Calculated properties

Within DFT (r2SCAN), CrOsO6 (P4/mbm) (ε_biax = +1% in the (001) plane) is found to have a volume of 12.1 Å³ per atom.